Computed values

According to ωB97X-D3(BJ), the bimolecular gas-phase insertion step SiF₂ + SiCl(CH₃)₃ → CH₃SiCl(CH₃)SiF₂CH₃ has a separation in the product of the silicon and carbon atoms whose bond was cleaved of 3.56 Å, a MBO(Si···C) for the cleaved bond in the product of 0.00, a Si-Si distance (new bond in the product) of 2.33 Å, a Si-Si Mayer bond order (new bond in the product) of 0.89, a Si-C distance in the product (new bond) of 1.85 Å and a Si-C Mayer BO (bond formed, product) of 1.15.